Computed values

- amorphous In-Zn oxide (In:Zn = 1:3), Zn atom (bonded to 4 O; 3.45 Å from the defect) at interstitial H (charge -1; as a hydroxyl; nearest metals Zn at 2.3 Å, Zn at 2.3 Å, Zn at 2.4 Å, Zn at 2.5 Å and Zn at 2.7 Å): LAK on r2SCAN geometries (remark: such values missed their lab check; a learned potential made the glass; it may ionize in a larger cell; metals trap two of the electrons, and in HSE06 such forms are almost never as stable as charge +1; includes a lasting rearrangement of the glass) quadrupole coupling C_Q of ⁶⁷Zn 16.1 MHz
- a-InGaZnO₄, Zn atom (bonded to 4 O; 3.85 Å from the defect) at an O vacancy (charge +2; the missing O was bonded to 1 In, 1 Ga and 1 Zn; nearest metals Ga at 2.1 Å, Zn at 2.1 Å, In at 2.5 Å, Ga at 3.0 Å and Zn at 3.4 Å): HSE06 on r2SCAN geometries (remark: such values missed their lab check; a learned potential made the glass) quadrupole coupling C_Q of ⁶⁷Zn 19.7 MHz
- amorphous oxide with a metal composition of In:Ga:Zn = 10:1:1, Zn atom (bonded to 4 O; 3.18 Å from the defect) at an O vacancy (charge +2; the missing O was bonded to 3 In; nearest metals In at 2.4 Å, In at 2.6 Å, In at 2.9 Å, In at 2.9 Å and Zn at 3.2 Å): HSE06 on r2SCAN geometries (remark: such values missed their lab check; a learned potential made the glass) quadrupole coupling C_Q of ⁶⁷Zn -22.1 MHz
- gallium zinc oxide (amorphous, 1 Ga per 2 Zn), Zn atom (bonded to 4 O; 3.98 Å from the defect) at interstitial H (charge -1; as a hydroxyl; nearest metals Ga at 2.3 Å, Zn at 2.4 Å, Ga at 2.7 Å, Ga at 2.8 Å and Zn at 2.9 Å): LAK on r2SCAN geometries (remark: such values missed their lab check; a learned potential made the glass; metals trap two of the electrons, and in HSE06 such forms are almost never as stable as charge +1) quadrupole coupling C_Q of ⁶⁷Zn 16.2 MHz
- amorphous In-Zn oxide (In:Zn = 2:1), Zn atom (neighbours O at 1.91, 1.92 and 2.02 Å; H at 1.74 Å; nearest metal In at 3.12 Å; 1.74 Å from the defect) at an O vacancy holding one H (charge -1; as H on metal; the missing O was bonded to 3 In and 1 Zn; nearest metals Zn at 1.8 Å, In at 1.8 Å, In at 2.2 Å, Zn at 2.9 Å and In at 3.2 Å): r2SCAN meta-GGA (remark: such values missed their lab check; a learned potential made the glass; it may ionize in a larger cell; metals trap two of the electrons, and in HSE06 such forms are almost never as stable as charge +1) quadrupole coupling C_Q of ⁶⁷Zn -19.9 MHz, field-gradient asymmetry η 0.70
- amorphous oxide with a metal composition of In:Ga:Zn = 1:1:4, Zn atom (bonded to 4 O; 3.69 Å from the defect) at an O vacancy holding two H (charge +2; as one H on metal and a hydroxyl; the missing O was bonded to 1 Ga and 2 Zn; nearest metals Ga at 1.8 Å, Zn at 1.9 Å, Zn at 2.9 Å, Ga at 3.3 Å and Zn at 3.4 Å): LAK on r2SCAN geometries (remark: such values missed their lab check; a learned potential made the glass; the sign means little, as η is near 1) quadrupole coupling C_Q of ⁶⁷Zn 17.9 MHz
- amorphous oxide with a metal composition of In:Ga:Zn = 1:3:2, Zn atom (bonded to 5 O; 3.85 Å from the defect) at an O vacancy holding one H (charge +1; as H on metal; the missing O was bonded to 1 In and 2 Ga; nearest metals Ga at 1.8 Å, In at 2.1 Å, Ga at 2.8 Å, Ga at 3.2 Å and Ga at 3.2 Å): LAK on r2SCAN geometries (remark: such values missed their lab check; a learned potential made the glass) quadrupole coupling C_Q of ⁶⁷Zn 16.1 MHz
- amorphous oxide with a metal composition of In:Ga:Zn = 1:3:6, Zn atom (bonded to 4 O; 3.54 Å from the defect) at an O vacancy (charge 0; the missing O was bonded to 2 Ga and 1 Zn; nearest metals Ga at 1.3 Å, Ga at 1.3 Å, Zn at 3.0 Å, Zn at 3.0 Å and Zn at 3.5 Å): LAK on r2SCAN geometries (remark: such values missed their lab check; a learned potential made the glass; includes a lasting rearrangement of the glass) quadrupole coupling C_Q of ⁶⁷Zn 36.4 MHz
- indium zinc oxide (amorphous, 1 In per 5 Zn), Zn atom (bonded to 4 O; 2.62 Å from the defect) at interstitial H (charge -1; as a hydroxyl; nearest metals Zn at 2.4 Å, Zn at 2.5 Å, Zn at 2.5 Å, Zn at 2.6 Å and Zn at 2.7 Å): r2SCAN meta-GGA (remark: such values missed their lab check; a learned potential made the glass; metals trap two of the electrons, and in HSE06 such forms are almost never as stable as charge +1; includes a lasting rearrangement of the glass; the sign means little, as η is near 1) quadrupole coupling C_Q of ⁶⁷Zn -12.6 MHz, field-gradient asymmetry η 0.94
- amorphous In-Ga-Zn oxide (In:Ga:Zn = 5:1:6), Zn atom (bonded to 4 O; to 5 O without the defect; 3.97 Å from the defect) at an O vacancy holding one H (charge +1; as H on metal; the missing O was bonded to 1 In, 1 Ga and 2 Zn; nearest metals Zn at 1.9 Å, In at 2.0 Å, Ga at 2.9 Å, Zn at 3.5 Å and Zn at 3.6 Å): LAK on r2SCAN geometries (remark: such values missed their lab check; a learned potential made the glass; includes a lasting rearrangement of the glass) quadrupole coupling C_Q of ⁶⁷Zn 26.5 MHz
- amorphous oxide with a metal composition of In:Ga:Zn = 2:1:3, Zn atom (bonded to 4 O and 1 H; to 4 O without the defect; 2.12 Å from the defect) at interstitial H (charge -1; as H on metal; nearest metals Zn at 1.6 Å, Zn at 1.9 Å, Zn at 2.1 Å, Zn at 2.3 Å and Zn at 3.0 Å): LAK on r2SCAN geometries (remark: such values missed their lab check; a learned potential made the glass; usually not the lowest form at this charge) quadrupole coupling C_Q of ⁶⁷Zn 32.8 MHz
- amorphous oxide with a metal composition of In:Ga:Zn = 4:1:1, Zn atom (bonded to 4 O; 3.61 Å from the defect) at an O vacancy holding one H (charge -1; as H on metal; the missing O was bonded to 2 In and 2 Ga; nearest metals Ga at 1.8 Å, Ga at 2.2 Å, In at 2.3 Å, In at 2.3 Å and Ga at 3.4 Å): r2SCAN meta-GGA (remark: such values missed their lab check; a learned potential made the glass; the structure isn't a minimum in HSE06; it may ionize in a larger cell; metals trap two of the electrons, and in HSE06 such forms are almost never as stable as charge +1; the sign means little, as η is near 1) quadrupole coupling C_Q of ⁶⁷Zn -20.0 MHz, field-gradient asymmetry η 0.93